Calculated properties

compound, space group, theory, result
Ba6InSn2, "Immm, No. 71", DFT (r2SCAN), volume 46.8 Å^3/atom
Sc3Ga2Al4, "C2/m, No. 12", DFT (r2SCAN), ⟨q_Bader⟩(Sc) 1.36 e; ⟨q_Bader⟩(Ga) -1.93 e; ⟨q_Bader⟩(Al) -0.06 e
AgGeSbO5, "C2/c, No. 15", DFT (r2SCAN), E above hull 17 meV atom⁻¹; cohesive energy per atom 4.32 eV atom⁻¹; mass density 6.24 g/cm3; energy of formation including the spin-orbit interaction -1.377 eV atom⁻¹
HfTi2AlN, "Cmcm, No. 63", DFT (r2SCAN), interband ε_2 at 0.5 eV 33; interband ε_2 at 0.75 eV 29; interband ε_2 at 1 eV 21; interband ε_2 at 1.25 eV 19; interband ε_2 at 1.5 eV 19; interband ε_2 at 2 eV 18
Cs6Au4H, "P4/mnc, No. 128", DFT (r2SCAN), mean atoms-in-molecules (AIM) basin volume for Cs 41.8 Å^3; mean atoms-in-molecules (AIM) basin volume for Au 45.6 Å^3; mean atoms-in-molecules (AIM) basin volume for H 16.6 Å^3
K2AgAcF8, "P-1, No. 2", DFT (r2SCAN), nearest-neighbour bond length d(Ag–F) 1.93 Å; nearest-neighbour bond length d(Ac–F) 2.39 Å; nearest-neighbour bond length d(K–F) 2.55 Å
MgMn2(PO4)2, Amm2, r2SCAN+U, E above hull 80 meV atom⁻¹; mass density 3.64 g/cm3
RbPbCo2Cl8, R-3, r2SCAN+U+rVV10, electronic density of states N(E_F) with SO coupling 0.41 per eV per atom
YGe, "I4_1/amd, No. 141", DFT (r2SCAN), bare plasma frequency ω_pl 2.83 eV; Fermi velocity v_F (rms) 3.23 ×10⁵ m/s; resistivity–mean free path product (ρλ) 22.1 ×10⁻¹⁶ Ω m²; minimum plasma energy ħω_p 2.31 eV; maximum plasma frequency 3.06 eV; ρλ product along the best axis 19.2 ×10⁻¹⁶ Ω m²
Sc4Ni2RhCu, "R-3m, No. 166", DFT (r2SCAN), nearest-neighbour bond length d(Sc–Ni) 2.74 Å; nearest-neighbour bond length d(Sc–Cu) 2.76 Å; nearest-neighbour bond length d(Sc–Rh) 2.76 Å
MgAgGa4, "P2/m, No. 10", DFT (r2SCAN), free-carrier plasma energy without interband screening 8.80 eV; lowest of the three principal unscreened plasma energies 7.97 eV; position of the lowest plasmon resonance 13.17 eV; plasmonic FOM (−Re ε/Im ε) at 633 nm 1.2; absorptance averaged over the solar spectrum in the opaque limit 15 %; visible light transmittance of a 10 nm film 11 %
Mg14GaSi, P-6m2, DFT (r2SCAN), N(E_F) 0.40 per eV per atom
YZrGa6, "P4/mmm, No. 123", DFT (r2SCAN), stiffness coefficient c11 145 GPa; stiffness coefficient c12 60.3 GPa; stiffness coefficient c13 57.9 GPa; stiffness coefficient c33 142 GPa; stiffness coefficient c44 33.9 GPa; stiffness coefficient c66 35.6 GPa
SrAg3Ga3, "R-3m, No. 166", DFT (r2SCAN), Sr 4d partial density of states at the Fermi level per eV per Sr atom 0.39; Ag 4d partial density of states at the Fermi level per eV per Ag atom 0.035; Ga 4s partial density of states at the Fermi level per eV per Ga atom 0.046; Ga 4p partial density of states at the Fermi level per eV per Ga atom 0.24
Co2F5, "P-1, No. 2", r2SCAN+U, volume 11.5 Å^3/atom
Ti4VNi3, "P4/mmm, No. 123", DFT (r2SCAN), ⟨q_Bader⟩(Ti) 1.16 e; ⟨q_Bader⟩(V) -0.57 e; ⟨q_Bader⟩(Ni) -1.35 e
AgGe5Te6, "C2/m, No. 12", r2SCAN+rVV10, mean atoms-in-molecules (AIM) basin volume for Ag 20.2 Å^3; mean atoms-in-molecules (AIM) basin volume for Ge 19.7 Å^3; mean atoms-in-molecules (AIM) basin volume for Te 31.5 Å^3
Ca2Au2Bi, Cmmm, r2SCAN+rVV10, ⟨q_Bader⟩(Ca) 1.41 e; ⟨q_Bader⟩(Au) -0.96 e; ⟨q_Bader⟩(Bi) -0.91 e
YbRu2Si2, "I4/mmm, No. 139", DFT (r2SCAN), bare plasma frequency ω_pl 2.65 eV; Fermi velocity v_F (rms) 1.78 ×10⁵ m/s; resistivity–mean free path product (ρλ) 17.0 ×10⁻¹⁶ Ω m²; minimum plasma energy ħω_p 2.19 eV; maximum plasma frequency 2.85 eV; ρλ product along the best axis 15.2 ×10⁻¹⁶ Ω m²
CaTi2O5, "Cmcm, No. 63", DFT (r2SCAN), Ti quadrupolar coupling magnitude 8.51 MHz; frequency of the uppermost Ti NQR line 1.71 MHz
Cs7Au4At, Cm, DFT (r2SCAN), Au 5d partial density of states at the Fermi level per eV per Au atom 0.007; At 6p partial density of states at the Fermi level per eV per At atom 0.079
C7H6N2S, "P2_1/m, No. 11", r2SCAN+rVV10, electron density-of-states effective mass 11 m₀; N_C (300 K) 8.6e+20 per cm³; energy separation to the next conduction band 0.00 eV; effective mass of a hole (m*_h) 5.3 m₀; m_dh* 8.8 m₀; effective density of states at the valence band edge at 300 K 6.6e+20 per cm³
Hf2TiC2, C2/m, DFT (r2SCAN), stiffness coefficient c46 3.6 GPa
RaGa(BO3)F2, P63/m, r2SCAN shifted to the HSE06 gap, "photon energy at which the direct absorption coefficient reaches 1 μm⁻¹ 7.40 eV; theoretical blueshift of the absorption onset from the bandgap 0.54 eV; photon energy at which the direct absorption coefficient reaches 10 μm⁻¹ 8.23 eV; direct-transition absorption coefficient α(589 nm) 0.00 per μm; ideal solar cell efficiency η (thickness L = 0.5 μm, direct absorption) 0.0 %"